DFT results

DFT (r2SCAN) run on Na2PdAuIn4 [Amm2] finished: Pd 4d PDOS per atom integrated over occupied states = 9.4, occupied Pd 4d band center relative to the Fermi level = -3.01 eV, Au 5d PDOS per atom integrated over occupied states = 9.6, occupied Au 5d band center relative to the Fermi level = -4.96 eV, In 5s PDOS per atom integrated over occupied states = 1.2, occupied In 5s band center relative to the Fermi level = -5.55 eV
DFT (r2SCAN) run on BiZn2Rh5La2 [P4/mbm] finished: Zn 3d PDOS per atom integrated over occupied states = 9.9, occupied Zn 3d band center relative to the Fermi level = -7.31 eV, Bi 6s PDOS per atom integrated over occupied states = 1.7, occupied Bi 6s band center relative to the Fermi level = -11.47 eV, Bi 6p PDOS per atom integrated over occupied states = 3.3, occupied Bi 6p band center relative to the Fermi level = -3.48 eV
DFT (r2SCAN) run on Al8Co2Nd [Pbam] finished: Nd 5d PDOS per atom integrated over occupied states = 2.5, occupied Nd 5d band center relative to the Fermi level = -2.93 eV, Co 3d PDOS per atom integrated over occupied states = 8.1, occupied Co 3d band center relative to the Fermi level = -2.18 eV, Al 3p PDOS per atom integrated over occupied states = 2.2, occupied Al 3p band center relative to the Fermi level = -4.01 eV
DFT (r2SCAN) run on Ir2Y6Ge [Immm] finished: Y 4d PDOS per atom integrated over occupied states = 2.0, occupied Y 4d band center relative to the Fermi level = -1.97 eV, Ir 5d PDOS per atom integrated over occupied states = 8.1, occupied Ir 5d band center relative to the Fermi level = -2.92 eV, Ge 4s PDOS per atom integrated over occupied states = 1.5, occupied Ge 4s band center relative to the Fermi level = -8.55 eV
DFT (r2SCAN) run on Ga2Au3Ag2 [C2/m] finished: Ga 4p PDOS per atom integrated over occupied states = 2.4, occupied Ga 4p band center relative to the Fermi level = -3.97 eV
DFT (r2SCAN) run on Ni2Pt6Zn [P42/mnm] finished: Ni 3d PDOS per atom integrated over occupied states = 8.7, occupied Ni 3d band center relative to the Fermi level = -1.94 eV, Pt 5d PDOS per atom integrated over occupied states = 9.0, occupied Pt 5d band center relative to the Fermi level = -3.41 eV, Zn 3d PDOS per atom integrated over occupied states = 10, occupied Zn 3d band center relative to the Fermi level = -7.15 eV
DFT (r2SCAN) run on Pd4Cu3Ga2 [P-3m1] finished: Ga 4p PDOS per atom integrated over occupied states = 2.3, occupied Ga 4p band center relative to the Fermi level = -4.15 eV
r2SCAN+U run on VGaZnO4 [C2/m] finished: V 3d PDOS per atom integrated over occupied states = 3.1, occupied V 3d band center relative to the valence band maximum = -2.09 eV, O 2p PDOS per atom integrated over occupied states = 5.1, occupied O 2p band center relative to the valence band maximum = -4.20 eV
DFT (r2SCAN) run on Ta2TiZnBa4O12 [P4/mmm] finished: Ba 5p PDOS per atom integrated over occupied states = 5.9, occupied Ba 5p band center relative to the valence band maximum = -10.70 eV, Zn 3d PDOS per atom integrated over occupied states = 9.9, occupied Zn 3d band center relative to the valence band maximum = -4.25 eV, Ti 3d PDOS per atom integrated over occupied states = 2.0, occupied Ti 3d band center relative to the valence band maximum = -3.65 eV
DFT (r2SCAN) run on Y12Ni6P [Im-3] finished: Y 4d PDOS per atom integrated over occupied states = 2.1, occupied Y 4d band center relative to the Fermi level = -1.61 eV, Ni 3d PDOS per atom integrated over occupied states = 8.9, occupied Ni 3d band center relative to the Fermi level = -2.03 eV, P 3p PDOS per atom integrated over occupied states = 4.1, occupied P 3p band center relative to the Fermi level = -2.99 eV
DFT (r2SCAN) run on Sn3GaTi5 [P6_3/mcm] finished: Ti 3d PDOS per atom integrated over occupied states = 3.0, occupied Ti 3d band center relative to the Fermi level = -1.40 eV, Ga 4s PDOS per atom integrated over occupied states = 1.2, occupied Ga 4s band center relative to the Fermi level = -6.71 eV, Ga 4p PDOS per atom integrated over occupied states = 2.3, occupied Ga 4p band center relative to the Fermi level = -3.22 eV
DFT (r2SCAN) run on SnPd5Sb [P4/mmm] finished: Sb 5s PDOS per atom integrated over occupied states = 1.5, occupied Sb 5s band center relative to the Fermi level = -10.62 eV, Sb 5p PDOS per atom integrated over occupied states = 3.3, occupied Sb 5p band center relative to the Fermi level = -4.39 eV
DFT (r2SCAN) run on Be17W2 [R-3m] finished: W 5d PDOS per atom integrated over occupied states = 4.9, occupied W 5d band center relative to the Fermi level = -2.78 eV
DFT (r2SCAN) run on Y2ScZrAs4 [P2/m] finished: As 4p PDOS per atom integrated over occupied states = 4.0, occupied As 4p band center relative to the Fermi level = -3.19 eV
DFT (r2SCAN) run on MoTiRb2N4 [I-4] finished: N 2p PDOS per atom integrated over occupied states = 4.2, occupied N 2p band center relative to the valence band maximum = -2.28 eV
DFT (r2SCAN) run on SnPt2Y [P2_1/m] finished: Sn 5p PDOS per atom integrated over occupied states = 2.7, occupied Sn 5p band center relative to the Fermi level = -3.74 eV
DFT (r2SCAN) run on K4Y3ScO8 [R-3m] finished: K 3p PDOS per atom integrated over occupied states = 6.0, occupied K 3p band center relative to the valence band maximum = -12.23 eV, Y 4d PDOS per atom integrated over occupied states = 1.2, occupied Y 4d band center relative to the valence band maximum = -1.67 eV, Sc 3d PDOS per atom integrated over occupied states = 1.2, occupied Sc 3d band center relative to the valence band maximum = -1.55 eV
DFT (r2SCAN) run on BaAu3 [R-3m] finished: Ba 5p PDOS per atom integrated over occupied states = 6.0, occupied Ba 5p band center relative to the Fermi level = -13.72 eV, Au 5d PDOS per atom integrated over occupied states = 9.8, occupied Au 5d band center relative to the Fermi level = -4.13 eV
DFT (r2SCAN) run on Ba3Sc2Ge4O14 [C2] finished: Ge 4p PDOS per atom integrated over occupied states = 1.0, occupied Ge 4p band center relative to the valence band maximum = -4.37 eV, O 2p PDOS per atom integrated over occupied states = 5.1, occupied O 2p band center relative to the valence band maximum = -2.43 eV
DFT (r2SCAN) run on AlRuVTa [F-43m] finished: Ta 5d PDOS per atom integrated over occupied states = 3.9, occupied Ta 5d band center relative to the Fermi level = -2.98 eV, V 3d PDOS per atom integrated over occupied states = 3.9, occupied V 3d band center relative to the Fermi level = -2.04 eV, Ru 4d PDOS per atom integrated over occupied states = 7.4, occupied Ru 4d band center relative to the Fermi level = -3.07 eV
DFT (r2SCAN) run on Ni2YLa3 [C2/m] finished: Ni 3d PDOS per atom integrated over occupied states = 8.8, occupied Ni 3d band center relative to the Fermi level = -2.05 eV
r2SCAN+rVV10 run on C14H8Cl4N2OS [P-1] finished: N 2p PDOS per atom integrated over occupied states = 3.5, occupied N 2p band center relative to the valence band maximum = -4.07 eV, S 3p PDOS per atom integrated over occupied states = 2.9, occupied S 3p band center relative to the valence band maximum = -5.79 eV, Cl 3p PDOS per atom integrated over occupied states = 5.1, occupied Cl 3p band center relative to the valence band maximum = -3.30 eV
DFT (r2SCAN) run on ThEu2H8 [Immm] finished: Th 5f PDOS per atom integrated over occupied states = 0.6, occupied Th 5f band center relative to the valence band maximum = -3.36 eV, H 1s PDOS per atom integrated over occupied states = 1.1, occupied H 1s band center relative to the valence band maximum = -4.42 eV
DFT (r2SCAN) run on Ti2NbCu2Zn2 [C2/m] finished: Ti 3d PDOS per atom integrated over occupied states = 3.1, occupied Ti 3d band center relative to the Fermi level = -1.66 eV, Nb 4d PDOS per atom integrated over occupied states = 4.8, occupied Nb 4d band center relative to the Fermi level = -1.78 eV, Cu 3d PDOS per atom integrated over occupied states = 9.7, occupied Cu 3d band center relative to the Fermi level = -3.54 eV